Calculated properties

Task: estimate the optB88-vdW//rev-vdW-DF2 result for the reaction CH3C(CH2)CH2* + O* → CH3C(CH)CH2* + OH* on Mo(321) (remark: not checked against measurements).
Answer: reaction energy at infinite separation of the adsorbed species 0.53 eV

Task: estimate the rev-vdW-DF2 result for the dissociation of adsorbed RuO(CH2CHCHCH2) into adsorbed Ru(CH2CHCHCH2) and O on Ru(10-15) (remark: this method puts whole depositions too far uphill; a bond is so stretched that an adsorbate may be little more than its pieces).
Answer: reaction energy at infinite separation of the adsorbed species -0.50 eV